1. extra H atom at an interstitial site near the amorphous HfO2/amorphous In3GaZn2O8 interface, 0.6 Å into the amorphous HfO2 from interface 1, bonded to 1 O at charge +1, bonded to 2 Hf + 1 Zn at charge -1: HSE (remark: one site in one model; this method missed its lab check) isotropic hyperfine coupling constant A_iso of the 1H nucleus with the most spin density, charge state 0 898.8 MHz
2. extra H atom at an interstitial site near the amorphous HfO2/amorphous Al2O3 interface, 4.6 Å into the amorphous Al2O3 from interface 2, bonded to 1 O at charge +1, bonded to 2 Al at charge -1: HSE (remark: one site in one model; this method missed its lab check) isotropic hyperfine coupling constant A_iso of the 1H nucleus with the most spin density, charge state 0 985.6 MHz